Calculated properties

compound; case; method; remark; spin-spin dipolar zero-field splitting parameter D [MHz]; spin-spin ZFS parameter abs(E_SS) [MHz]
diamond (carbon); substitutional indium atom (In_{C}), charge +1, spin 1, about C3v symmetry; HSE06; "such values missed their lab check; not corrected for spin contamination"; 1752; 0.00